DFT results

DFT-PBEsol predicts that Zn substituting for Cu (site 1 of 2) in Sc4CoCu3 in P4/mmm (1 in 12) has a DOS near EF (about ±0.4 eV) of 0.775 states/eV per atom, a spin polarization P close to the Fermi level of -1.27 % and a max. atomic spin moment ms of 0.537 Bohr magnetons.

MS-B86bl gives Fe incorporated on the Cu sublattice (FeCu) in Ru2NiCu in P4/mmm, no. 123 (substitution level 1/9) a DOS near EF (about ±0.4 eV) of 1.143 states/eV per atom, a spin polarization P close to the Fermi level of -0.37 % and a max. atomic spin moment ms of 2.556 Bohr magnetons.

revTPSS gives ordered LaYAl1.5Ga0.5 in P-4m2, no. 115 a DOS near EF (about ±0.4 eV) of 0.476 states/eV per atom.

r2SCAN+D3(BJ) gives ordered In0.75Ga0.25 in Fmmm, no. 69 a DOS near EF (about ±0.4 eV) of 0.384 states/eV per atom.

DFT (r2SCAN) predicts that KTiS2 in R3m has a DOS near EF (about ±0.4 eV) of 0.640 states/eV per atom.

DFT (r2SCAN) predicts that neutral interstitial H (H_i) in La2Ir in P-3m1, no. 164 (27-atom supercell) has a DOS near EF (about ±0.4 eV) of 0.747 states/eV per atom.

DFT-PBEsol predicts that Pt2Ni2GeTi in P4mm (remark: doubtful: the average over energy may be far from the value at the Fermi level itself, and can even change the other way) has a DOS near EF (about ±0.4 eV) of 0.448 states/eV per atom.

LAK predicts that CoNiAuCuN in Pmmm, no. 47 has a DOS near EF (about ±0.4 eV) of 0.429 states/eV per atom, a spin polarization P close to the Fermi level of -52.43 % and a max. atomic spin moment ms of 1.913 Bohr magnetons.

optB88-vdW predicts that Zn incorporated on the Pd sublattice (ZnPd) in LaPdP in P63/mmc, no. 194 (substitution level 1/8) (remark: doubtful) has a DOS near EF (about ±0.4 eV) of 0.502 states/eV per atom.

DFT (r2SCAN) predicts that FeSi2 in P4/mmm has a DOS near EF (about ±0.4 eV) of 0.386 states/eV per atom.

hybrid DFT (HSE06) predicts that Si on a lattice site (SiMo) in bcc Mo (substitution level 1/32) has a DOS near EF (about ±0.4 eV) of 0.441 states/eV per atom.

hybrid DFT (HSE06) predicts that ordered Ba0.5Sr0.5InP in Imma, no. 74 has a DOS near EF (about ±0.4 eV) of 0.193 states/eV per atom and a formation energy referenced to the P4/nmm phases of SrInP and BaInP of 13.43 meV/atom.

DFT-PBEsol predicts that ScNi2Pt2Zn in Imm2, no. 44 has a DOS near EF (about ±0.4 eV) of 0.639 states/eV per atom.

r2SCAN+rVV10 predicts that Ir incorporated on the Co sublattice (IrCo) in CoPdGe4 in R-3m, no. 166 (substitution level 1/4) has a DOS near EF (about ±0.4 eV) of 0.326 states/eV per atom.

MS-B86bl predicts that Sn2Te3 in R-3m, no. 166 has a DOS near EF (about ±0.4 eV) of 0.467 states/eV per atom.

DFT (r2SCAN) predicts that Pt incorporated on the Au sublattice (PtAu) in AuCu4Sn3 in Pmm2, no. 25 (substitution level 1/4) has a DOS near EF (about ±0.4 eV) of 0.395 states/eV per atom.